1. ordered Cs₀.₅K₀.₅LaO₂ (space group P6̄m2): DFT (r2SCAN) heat of formation -2.88 eV per atom
2. Li2PbSe2 (space group P-3m1): PET-OMAD-S (machine-learned potential) heat of formation -0.95 eV per atom
3. HgBe₂SSe₂ (space group P3m1): DFT (r2SCAN) heat of formation -0.64 eV per atom
4. Au4Ni3 (space group I4/mmm): DFT (r2SCAN) heat of formation 0.09 eV per atom
5. Sr₂CaMgO₄ (space group I4̄m2): SevenNet-l3i5 (machine-learned potential) heat of formation -2.64 eV per atom
6. ordered NaIn₀.₅Ga₀.₅S₂ (space group I4̄): WC heat of formation -0.97 eV per atom
7. GaGe2Bi (space group I-42d): DFT (r2SCAN) heat of formation 0.09 eV per atom
8. AgCuZnGeTe4 (space group I-4): DFT (LDA) (remark: doubtful: it includes the strain energy of another functional's geometry) heat of formation 0.04 eV per atom
9. ordered Cd₀.₂₅Zn₀.₇₅Se₀.₂₅Te₀.₂₅S₀.₅ (space group Pmm2): PET-OMat-S (machine-learned potential) heat of formation -0.64 eV per atom
10. ScAl₄P₅ (space group I4̄): DFT-PBEsol heat of formation -0.61 eV per atom
11. Y₄Ru₃In (space group P4/mmm): DFT (LDA) heat of formation -0.34 eV per atom
12. La₂YScO₈ (space group Cm): DFT-PBEsol heat of formation -2.93 eV per atom